SCAN run on MnP-type WP in Pnma, +4.5% biaxial strain in the (001) plane, other dimensions held finished: density of states within about 0.2 eV of the Fermi level = 0.481 states/eV per atom
DFT-r2SCAN run on Zn4S3Se in I4/mmm finished: density of states within about 0.2 eV of the Fermi level = 0.168 states/eV per atom
PBEsol+SOC run on TiFeIrZn in F-43m finished: density of states within about 0.2 eV of the Fermi level = 0.913 states/eV per atom, largest spin moment on one atom = 1.221 μB, largest orbital moment on one atom, in size = 0.098 μB
DFT-PBEsol run on Ti3W2 in R-3m finished: density of states within about 0.2 eV of the Fermi level = 1.239 states/eV per atom
LAK run on ZrIr2In in P4/mmm finished: density of states within about 0.2 eV of the Fermi level = 0.296 states/eV per atom
DFT-r2SCAN run on Nb7Au in P4/mmm, at 4 gigapascals finished: density of states within about 0.2 eV of the Fermi level = 0.834 states/eV per atom
DFT (LDA) run on GeSn in Pmma, lattice parameters set to SiSn values finished: density of states within about 0.2 eV of the Fermi level = 0.082 states/eV per atom
mTASK run on SnWMoSe6 in Cm, lattice parameters set to SnWMoS6 values finished: density of states within about 0.2 eV of the Fermi level = 0.117 states/eV per atom